DFT results

crystal & symmetry & case & theory & mean transverse strain [%] \\
\hline
InGaAlP3 & P3m1 & -2.25% uniaxial strain along [1-100] & DFT (PBE) & 0.565 \\
AuLi$_5$Cl$_6$ & R3, #146 & [0001] axis strained uniaxially by +1.2% & DFT (PBE) & -0.456 \\
RhCo & P$\bar{3}$m1, #164 & [11$\bar{2}$0] axis strained uniaxially by -1% & DFT (PBE) & 0.273 \\
Sc$_2$GaAlS$_6$ & R3, #146 & [0001] axis strained uniaxially by +1% & DFT (PBEsol) & -0.280 \\
Co$_2$Ni$_2$CuPd & P3m1, #156 & [0001] axis strained uniaxially by +2% & DFT (PBE) & -0.414 \\
VAlO$_3$ & R32, #155 & [11$\bar{2}$0] axis strained uniaxially by +3% & DFT (PBEsol) & -0.929 \\
ZrMoC$_2$ & R$\bar{3}$m, #166 & [0001] axis strained uniaxially by -1.2% & DFT (PBE) & 0.301 \\
rutile NiF$_2$ & - & [110] axis strained uniaxially by +1.6% & DFT (PBEsol) & -0.332 \\
CsP$_4$F$_{13}$ & I$\bar{4}$, #82 & [001] axis strained uniaxially by -2.25% & DFT (PBE) & 0.880 \\
AuCuSn2 & P-3m1 & +3% uniaxial strain along [1-100] & DFT (PBEsol) & -1.153 \\
CoNi$_3$Si$_8$ & R$\bar{3}$m, #166 & [100] axis strained uniaxially by -1% & DFT-LDA & 0.328 \\
Sc$_3$AlN$_4$ & R$\bar{3}$m, #166 & [0001] axis strained uniaxially by -2.4% & DFT (PBEsol) & 0.461 \\
Mg$_2$CdZn$_2$O$_5$ & R3m, #160 & [0001] axis strained uniaxially by -1.5% & r2SCAN meta-GGA & 0.447 \\
CuHfN2 & P3m1 & -4.5% uniaxial strain along [0001] & DFT (PBE) & 1.149 \\
WMoS$_2$Se$_2$ & P$\bar{6}$m2, #187 & [1$\bar{1}$00] axis strained uniaxially by +0.75% & PBE+D3(BJ) & -0.129 \\
Fe2Co3Pt3 & P-4m2 & +2.4% uniaxial strain along [001] & DFT (PBE) & -0.833 \\
ScVBr6 & P-31m & -1% uniaxial strain along [1-100] & rVV10 & 0.216 \\
Al4Te2SeS & P3m1 & -1% uniaxial strain along [1-100] & PBE+D3(BJ) & 0.233 \\
Ba2SrTi3O9 & P4/mmm & -1% uniaxial strain along [001] & DFT (PBE) & 0.262 \\
1T-HfS$_2$ & - & [11$\bar{2}$0] axis strained uniaxially by +2% & PBE+D3(BJ) & -0.353 \\
h-ScN & - & [0001] axis strained uniaxially by -3% & DFT (PBEsol) & 0.706 \\
NaInSe$_2$ & R$\bar{3}$m, #166 & [1$\bar{1}$00] axis strained uniaxially by -1.2% & DFT (PBEsol) & 0.333 \\
TaZrCN & P3m1, #156 & [1$\bar{1}$00] axis strained uniaxially by -1.2% & DFT (PBEsol) & 0.272 \\
Ge$_2$Si & P3m1, #156 & [11$\bar{2}$0] axis strained uniaxially by -1% & r2SCAN meta-GGA & 0.158 \\
NiSi$_3$P$_4$ & I$\bar{4}$2m, #121 & [110] axis strained uniaxially by +3% & DFT-LDA & -0.778 \\
In2GaAlO6 & R3 & -1.2% uniaxial strain along [1-100] & DFT (PBE) & 0.383 \\
SrPbTi$_2$O$_6$ & I$\bar{4}$2m, #121 & [001] axis strained uniaxially by +2% & DFT (PBE) & -0.609 \\
CdInAlO$_4$ & R3m, #160 & [0001] axis strained uniaxially by -1% & DFT (PBEsol) & 0.386 \\
SbVSe4 & P-6m2 & -0.5% uniaxial strain along [11-20] & PBE+D3(BJ) & 0.135 \\
beta-Sn$_3$N$_4$ & - & [0001] axis strained uniaxially by +3% & DFT (PBE) & -0.805 \\
Ni4AgZn5 & P4/mmm & -0.75% uniaxial strain along [110] & DFT (PBE) & 0.301 \\
EuPbTe$_2$ & R$\bar{3}$m, #166 & [0001] axis strained uniaxially by -0.8% & DFT (PBE) & 0.270 \\